When an O atom (bonded to 1 In, 1 Ga and 1 Zn; 2.40 Å from the defect) at an O vacancy holding one H (charge -1; as H on metal; the missing O was bonded to 3 In and 1 Ga; nearest metals Ga at 2.0 Å, In at 2.2 Å, In at 2.3 Å, In at 2.7 Å and In at 3.0 Å) in low-density non-crystalline InGaZnO4 (mass density 5.53 g/cm³) is calculated with r2SCAN (remark: such values missed their lab check; a learned potential made the glass; metals trap two of the electrons, and in HSE06 such forms are almost never as stable as charge +1), the C_Q(¹⁷O) is 3.78 MHz and the quadrupolar asymmetry parameter η_Q is 0.33.